Calculated properties

seligmannite (PbCuAsS3) / MS2 / heat of formation: -0.30 eV/atom
sodium iodide (NaI) in Fm-3m / MS2 / longitudinal acoustic velocity (vL): 2.81 km/s / S-wave velocity VS: 1.62 km/s / θ_Debye: 166 K [experiment: longitudinal speed of sound 2.72 km/s (298 K), transverse speed of sound 1.518 km/s (NaCl structure, polycrystal, derived from elastic constants and density, VRH average), Debye temperature 164 K (cubic, single crystal)]
γ-cuprous chloride / PBE+D3 / cell length a: 5.336 Å [experiment: a = 5.41 Å (zincblende (B3), 298 K)]
wolframite-type magnesium tungsten oxide / PBE / G (polycrystalline average): 56.4 GPa / isotropic Young's modulus: 148 GPa / Poisson's ratio (polycrystalline average): 0.313 / C11: 209 GPa / C12: 86.7 GPa / C13: 90.9 GPa
TbPO4 in I41/amd / B3LYP / highest zone-center phonon frequency with LO-TO splitting: 1174 1/cm
Zn3In2S6 in P3m1 / vdW-DF2 / heat of formation: -0.71 eV/atom
cubic cesium lead trichloride in Pm-3m / vdW-DF2 / bulk modulus B: 22 GPa [experiment: bulk modulus 20.5 GPa (cubic perovskite, 323 K, adiabatic, from single-crystal constants, pulse ultrasonic elastic constants)]
Tl3PS4 in Pnma, on the r2SCAN+rVV10 structure / CAM-B3LYP / calculated smallest valence-to-conduction band separation at the same k-point: 5.24 eV [experiment: band gap 2.2 eV (from P K emission and absorption edges, error 0.3 eV, X-ray emission and absorption)]